According to HSE06 on r2SCAN geometries, an In atom (bonded to 6 O; 3.96 Å from the defect) at interstitial H (charge -1; as a hydroxyl; nearest metals Ga at 2.5 Å, In at 2.6 Å, In at 2.9 Å, Ga at 2.9 Å and In at 3.0 Å) in low-density amorphous structure of InGaZnO4 at 5.24 grams per cubic centimetre (remark: such values missed their lab check, which had only other elements; a learned potential made the glass; metals trap two of the electrons, and in HSE06 such forms are almost never as stable as charge +1; includes a lasting rearrangement of the glass) has a quadrupole coupling constant C_Q of ¹¹⁵In of 152 MHz.